According to r2SCAN+rVV10, with faces that a learned potential relaxed and DFT didn't, tetragonal NaN₄ (space group I4₁/amd, tetragonal) (face: (0 0 1)) has a formation energy of a 5 nm particle, from slabs that a learned potential relaxed and DFT didn't of -0.107 eV per atom.
At the r2SCAN+rVV10, with faces that a learned potential relaxed and DFT didn't level, trigonal BaLa₁₂ (space group P3̄, trigonal) shows a formation energy of a 5 nm particle, from slabs that a learned potential relaxed and DFT didn't of 0.215 eV per atom.
According to r2SCAN, with faces that a learned potential relaxed and DFT didn't, tetragonal Y₆Fe₁₃Sn (space group I4/mcm, tetragonal) has a formation energy of a 5 nm particle, from slabs that a learned potential relaxed and DFT didn't of 0.087 eV per atom.
According to r2SCAN+rVV10, with faces that a learned potential relaxed and DFT didn't, tetragonal AuAl₃P₂Te₂ (space group P4̄m2, tetragonal) (face: (0 0 1)) has a formation energy of a 5 nm particle, from slabs that a learned potential relaxed and DFT didn't of -0.341 eV per atom.
According to r2SCAN, with faces that a learned potential relaxed and DFT didn't, tetragonal Ba₃Hf₂O₇ (space group I4/mmm, tetragonal) has a formation energy of a 5 nm particle, from slabs that a learned potential relaxed and DFT didn't of -3.378 eV per atom.
According to r2SCAN+rVV10, with faces that a learned potential relaxed and DFT didn't, monoclinic Sn₆Nb₅Se₁₆ (space group C2, monoclinic) has a formation energy of a 5 nm particle, from slabs that a learned potential relaxed and DFT didn't of -0.650 eV per atom.
According to r2SCAN, with faces that a learned potential relaxed and DFT didn't, TiO₂-II has a formation energy of a 5 nm particle, from slabs that a learned potential relaxed and DFT didn't of -3.212 eV per atom.
At the PBEsol, with faces that a learned potential relaxed and DFT didn't level, B2 ScPt shows a formation energy of a 5 nm particle, from slabs that a learned potential relaxed and DFT didn't of -0.973 eV per atom.
At the r2SCAN+rVV10, with faces that a learned potential relaxed and DFT didn't level, rhombohedral Ta₃MoGa₂C₃ (space group R3m, rhombohedral) shows a formation energy of a 5 nm particle, from slabs that a learned potential relaxed and DFT didn't of -0.284 eV per atom.
At the r2SCAN, with faces that a learned potential relaxed and DFT didn't level, tetragonal LaNiNH₂ (space group P4/mmm, tetragonal) (face: (0 0 1)) shows a formation energy of a 5 nm particle, from slabs that a learned potential relaxed and DFT didn't of -0.582 eV per atom.
According to r2SCAN+rVV10, with faces that a learned potential relaxed and DFT didn't, orthorhombic CsAgHfTeSe₂ (space group Cmcm, orthorhombic) has a formation energy of a 5 nm particle, from slabs that a learned potential relaxed and DFT didn't of -1.003 eV per atom.
According to r2SCAN+rVV10, with faces that a learned potential relaxed and DFT didn't, tetragonal ScGeTe (space group P4/nmm, tetragonal) has a formation energy of a 5 nm particle, from slabs that a learned potential relaxed and DFT didn't of -0.781 eV per atom.
At the r2SCAN, with faces that a learned potential relaxed and DFT didn't level, YCF (space group C2/m) shows a formation energy of a 5 nm particle, from slabs that a learned potential relaxed and DFT didn't of -2.108 eV per atom.
According to r2SCAN+rVV10, with faces that a learned potential relaxed and DFT didn't, tetragonal Hg₂GaSn (space group I4̄2d, tetragonal) (face: (0 0 1)) has a formation energy of a 5 nm particle, from slabs that a learned potential relaxed and DFT didn't of 0.211 eV per atom.
At the PBEsol, with faces that a learned potential relaxed and DFT didn't level, triclinic CsMgMnSbO₆ (space group P1̄, triclinic) shows a formation energy of a 5 nm particle, from slabs that a learned potential relaxed and DFT didn't of -1.802 eV per atom.
According to r2SCAN+U+rVV10, with faces that a learned potential relaxed and DFT didn't, tetragonal Fe₄B₆O₁₃ (space group I4̄2m, tetragonal) has a formation energy of a 5 nm particle, from slabs that a learned potential relaxed and DFT didn't of -2.191 eV per atom.